Computed values

Ti5CuSb3 (titanium copper antimonide) (P63/mcm, no. 193), point defect As_Sb, sublattice concentration 1/12; GGA-PBEsol; energy of substitution: -0.63 eV
monoclinic LaTaO4 (P21/c, no. 14), point defect C_O (site 4 of 4), sublattice concentration 1/16; r²SCAN; energy of substitution: 8.44 eV
HfMnIr2Co2Al2 (P-4m2), Hg substituting for Al (8-fold site), 1 in 8; GGA-PBEsol; energy of substitution: 2.98 eV
tetragonal VIr, point defect Mo_V, sublattice concentration 1/16; MACE-MPA-0 (machine-learned potential); energy of substitution: 0.53 eV
Ti2SiMoC4 (P3m1, no. 156), point defect N_C (next to 1 Si and 3 Ti), sublattice concentration 1/16; GGA-PBEsol; energy of substitution: -2.92 eV
Ca2Nb3O8 (calcium niobium oxide) (C2/m, no. 12), point defect Sb_Nb (site 2 of 2), sublattice concentration 1/6; MACE-MPA-0 (machine-learned potential); energy of substitution: 3.31 eV
BaAu6Si8 (barium gold silicide) (R-3, no. 148), point defect Ge_Si (6-fold site), sublattice concentration 1/16; optB88-vdW (remark: doubtful: it includes the strain energy of another functional's geometry); energy of substitution: 0.12 eV
wurtzite AlN (P63mc, no. 186), point defect Ge_N, sublattice concentration 1/24; r²SCAN; energy of substitution: 8.95 eV
Cs3As2Cl9 (P-3m1, no. 164), point defect Rb_Cs (site 2 of 2), sublattice concentration 1/6; HSE; energy of substitution: 0.19 eV
Pb4SeTe3 (Pmmm), Bi substituting for Pb (site 2 of 3), 1 in 16; r²SCAN (remark: doubtful); energy of substitution: 1.09 eV
tungstenite (WS2) (P63/mmc, no. 194), point defect Si_S, sublattice concentration 1/16; r²SCAN+D3(BJ); energy of substitution: 3.99 eV
MgCd3Hg2Te6 (magnesium cadmium mercury telluride) (P1, no. 1), point defect Zn_Hg (site 1 of 2), sublattice concentration 1/4; GGA-PBEsol; energy of substitution: -0.45 eV
Y6As2SbBi3 (P-1, no. 2), point defect La_Y (next to 3 As and 3 Bi), sublattice concentration 1/18; r²SCAN; energy of substitution: -0.13 eV
FeSi2 (iron silicide) (P4/mmm, no. 123), point defect Re_Si, sublattice concentration 1/16; GGA-PBEsol; energy of substitution: 2.11 eV
wurtzite ZnS, point defect Na_Zn, sublattice concentration 1/18; SevenNet-l3i5 (machine-learned potential); energy of substitution: 0.50 eV
CsCl-type CsAu (Pm-3m, no. 221), point defect Cu_Au, sublattice concentration 1/16; r²SCAN (remark: doubtful); energy of substitution: 1.78 eV
Au2AgIn2Sn intermetallic (P-4m2, no. 115), point defect Ge_Sn, sublattice concentration 1/4; vdW-DF2 (remark: doubtful: it includes the strain energy of another functional's geometry); energy of substitution: 0.33 eV
HfZr3N4 (P4/mmm), O substituting for N (next to 6 Zr), 1 in 16; r²SCAN; energy of substitution: -1.36 eV
NbCrN (P4/nmm), Pb substituting for Nb, 1 in 8; HSE; energy of substitution: 7.22 eV
Cd6SSe2Te3 (Cm, no. 8), point defect Hg_Cd (site 5 of 6), sublattice concentration 1/18; PET-MAD-S 1.6 (machine-learned potential); energy of substitution: 1.10 eV
YHfGe (yttrium hafnium germanide) (P4/nmm, no. 129), point defect Ti_Hf, sublattice concentration 1/8; optB88-vdW (remark: doubtful: it includes the strain energy of another functional's geometry); energy of substitution: -0.01 eV
Ti3Ni2Au3 intermetallic (P-62m, no. 189), point defect Ta_Ti, sublattice concentration 1/9; PET-OMAD-S (machine-learned potential); energy of substitution: 0.77 eV
WMoRu3Co3 intermetallic (P-6m2, no. 187), point defect Rh_Ru, sublattice concentration 1/9; r²SCAN+rVV10; energy of substitution: -0.38 eV
Ta3AsP2 (P-6m2, no. 187), point defect Bi_P, sublattice concentration 1/8; HSE; energy of substitution: 4.44 eV
ZnIn2S2Se2 (P1, no. 1), point defect Cl_S (site 2 of 2), sublattice concentration 1/10; r²SCAN; energy of substitution: 0.84 eV
Mg2C3 (magnesium carbide) (Pnnm, no. 58), point defect Y_Mg, sublattice concentration 1/16; GGA-PBEsol; energy of substitution: -0.20 eV
Au13In3 (P-6m2), Mg substituting for In (site 1 of 2), 1 in 6; MS-PBEl (remark: doubtful: it includes the strain energy of another functional's geometry); energy of substitution: -1.25 eV
PdNi2Ge2 (P1), Au substituting for Pd (12-fold site), 1 in 6; WC (remark: doubtful: it includes the strain energy of another functional's geometry); energy of substitution: 1.03 eV
MoN2 (molybdenum nitride) (P-6m2, no. 187), point defect As_N, sublattice concentration 1/36; SevenNet-0 (machine-learned potential); energy of substitution: 3.33 eV
VGa2Al8 intermetallic (P-1, no. 2), point defect Zn_Ga, sublattice concentration 1/6; r²SCAN; energy of substitution: -0.03 eV
RuCo8S8 (ruthenium cobalt sulfide) (I4/mmm, no. 139), point defect Se_S (4-fold site), sublattice concentration 1/16; GGA-PBEsol; energy of substitution: 0.78 eV
Pb6S5Te (P2/m, no. 10), point defect Bi_Te, sublattice concentration 1/4; TM (remark: doubtful: it includes the strain energy of another functional's geometry); energy of substitution: 1.63 eV